DFT results

According to DFT-r2SCAN, SrPd2P4 (space group I4/mmm) has a mean atomic volume of 19 Å³/atom.
According to DFT-r2SCAN, Sr2AgO2Br (space group R-3m) has a mean atomic volume of 23 Å³/atom.
At the DFT-PBEsol level, Mg2Y3Sc (space group P4/mmm) (+1.5% uniaxial deformation along [100]) shows a mean atomic volume of 27 Å³/atom.
At the mBEEF level, Cs2Sr2PBi (space group P4mm) shows a mean atomic volume of 45 Å³/atom.
At the HSE12s level, VCrB2 (space group Amm2) (under 5 GPa pressure) shows a mean atomic volume of 8 Å³/atom.
According to optPBE-vdW, AuIn2Sn2Sb (space group R-3m) has a mean atomic volume of 27 Å³/atom.
According to DFT-PBEsol, RbYRuH6 (space group F-43m) has a mean atomic volume of 11 Å³/atom.
At the PBEsol+D3 level, ordered In0.5Al0.5N (space group R3m) (+1.6% (10-10) biaxial strain) shows a mean atomic volume of 13 Å³/atom.
At the PET-OMat-S (machine-learned potential) level, Cd2HgS2Te (space group Imm2) (+1.5% (010) biaxial strain) shows a mean atomic volume of 30 Å³/atom.
At the BEEF-vdW level, Sc3CoNiPt (space group I4/mmm) shows a mean atomic volume of 17 Å³/atom.
At the rVV10+SOC level, Zr3S2Se4 (space group P-3m1) (+2% (0001) biaxial strain) shows a mean atomic volume of 26 Å³/atom.
According to DFT-r2SCAN, CaMnRhP2 (space group I-4m2) has a mean atomic volume of 15 Å³/atom.
At the DFT-r2SCAN level, MgTiZnGa (space group Pmmm) shows a mean atomic volume of 16 Å³/atom.
At the MACE-MPA-0 (machine-learned potential) level, MgIn2SeSTe2 (space group P1) shows a mean atomic volume of 33 Å³/atom.
According to MACE-MPA-0 (machine-learned potential), BeZnS2 (space group P3m1) (-3% uniaxial deformation along [1-100]) has a mean atomic volume of 17 Å³/atom.
At the EAM (force field) level, Pd5PtAg2 (space group P2/m) shows a mean atomic volume of 15 Å³/atom.
According to PET-OMat-S (machine-learned potential), Nd3BaN (space group Pm-3m) has a mean atomic volume of 29 Å³/atom.
At the PET-OMat-S (machine-learned potential) level, MgHfZrPd (space group P4mm) shows a mean atomic volume of 20 Å³/atom.
At the DFT (LDA) level, ordered InAs0.4Sb0.6 (space group Imm2) (-4.5% (001) biaxial strain) shows a mean atomic volume of 30 Å³/atom.
According to DFT-PBEsol, Nb3CN2 (space group Ima2) has a mean atomic volume of 11 Å³/atom.
At the r²SCAN+SOC level, ordered Mg0.5Zn0.5Cu (space group P4/mmm) shows a mean atomic volume of 14 Å³/atom.
At the PET-MAD-S 1.6 (machine-learned potential) level, Cu2SnSSe2 (space group Cmc21) shows a mean atomic volume of 22 Å³/atom.
At the DFT-PBEsol level, ordered Ge0.5Si5.5C (space group R3m) (-2.4% uniaxial deformation along [0001]) shows a mean atomic volume of 17 Å³/atom.
At the r²SCAN+D3(BJ) level, ZrPdGa (space group Cm) shows a mean atomic volume of 17 Å³/atom.